Simulation summary

Compound, Space group, System, Functional, Remark, Result
Ba2CuNiO4, C2/m, biaxially strained by -1% in the (001) plane, r2SCAN+rVV10, -, maximum spin magnetic moment on a single atom 0.563 Bohr magnetons; elastic strain energy 2.029 meV/atom; mean in-plane normal stress in the tension-positive convention -2.117 GPa
C2FeN2SSe, Cm, -, HSE06, not the ground state, maximum spin magnetic moment on a single atom 3.458 Bohr magnetons
Br5Cs2MoO, I4mm, -, HSE06, -, maximum spin magnetic moment on a single atom 0.481 Bohr magnetons
EuMn2As2, P-3m1, -, HSE12s, not the ground state, maximum spin magnetic moment on a single atom 7.054 Bohr magnetons
Cs2KMoBr4F2, I4/mmm, -, r²SCAN, doubtful: two programs disagree under PBEsol, maximum spin magnetic moment on a single atom 1.871 Bohr magnetons
TlFeB2O6, R-3, -, mTASK, not the ground state, maximum spin magnetic moment on a single atom 4.336 Bohr magnetons
CaF6InV, P312, uniaxial strain ∥ [0001]: -1.5%, HSE06, -, maximum spin magnetic moment on a single atom 1.662 Bohr magnetons; elastic strain energy 0.268 meV/atom; σ_uniaxial (tensile > 0) -0.310 GPa
defect chalcopyrite manganese gallium sulfide, -, biaxially strained by -1.5% in the (001) plane, MGGAC, -, maximum spin magnetic moment on a single atom 4.450 Bohr magnetons